DFT results

At the r2SCAN level, the (100) surface plane of Mo1 Ti1 (Pmmn) (6.6 Å film) shows a WF of 4.62 eV.